monoclinic double perovskite strontium yttrium niobate was studied in DFT-r2SCAN, where its CBM shift per unit temperature at 300 K excluding lattice expansion equals -0.11 meV/K, its CBM ZPR (fixed lattice) equals -202 meV and its CB edge energy shift ΔEc at 300 K excluding lattice expansion equals -212 meV.
Within DFT-r2SCAN, AsBeGeP [I2_12_12_1, #24] is found to have a CBM shift per unit temperature at 300 K excluding lattice expansion of -0.16 meV/K, a CBM ZPR (fixed lattice) of -41 meV and a CB edge energy shift ΔEc at 300 K excluding lattice expansion of -69 meV.
SrSi2O5 [Cmce] was studied in DFT-r2SCAN, where its valence band edge slope dE_v/dT at 300 K with fixed lattice parameters equals 0.48 meV/K, its ZPR_v at fixed lattice constants equals 456 meV and its VBM renormalization at 300 K without thermal expansion equals 537 meV.
BiSiTe3 [P-31m, #162] was studied in DFT-r2SCAN, where its CBM shift per unit temperature at 300 K excluding lattice expansion equals -0.34 meV/K, its CBM ZPR (fixed lattice) equals -30 meV and its CB edge energy shift ΔEc at 300 K excluding lattice expansion equals -113 meV.